DFT results

* DyMn2 (Fd-3m): r²SCAN Re ε$_r$ at 633 nm wavelength -2.7, optical dielectric constant (imaginary part, 633 nm) 16
* C$_4$H$_3$Br$_3$N$_2$ (P$\bar{1}$, #2): r2SCAN+rVV10 formation energy per atom 0.07 eV/atom
* MgCoSb (R$\bar{3}$m, #166): r²SCAN abs(m$_{spin}$) on Co (SOC) 1.12 μB
* W$_4$Al$_{17}$ (C2/c, #15): r²SCAN Drude plasma frequency 2.44 eV, root-mean-square Fermi velocity 3.79 ×10⁵ m/s, electrical resistivity times electron MFP 37.2 ×10⁻¹⁶ Ω m², minimum plasma energy ħω_p 1.50 eV, maximum plasma frequency 2.96 eV, ρλ product along the best axis 26.4 ×10⁻¹⁶ Ω m²
* ZnZr$_8$N$_4$ (I4/m, #87): r²SCAN avg. Bader vol. (Zn) 25.1 Å³, avg. Bader vol. (Zr) 17.1 Å³, avg. Bader vol. (N) 12.1 Å³
* Sc$_2$SbTe (R$\bar{3}$m, #166): r2SCAN+rVV10 electronic DOS at the Fermi energy 0.52 per eV per atom
* TiCrMn2 (P4/mmm): r²SCAN nearest-neighbour bond length d(Cr–Mn) 2.61 Å, nearest-neighbour bond length d(Ti–Mn) 2.69 Å
* Ca$_2$Sc$_2$Si$_2$O (I4/mmm, #139): r²SCAN volume per atom 20.4 Å³/atom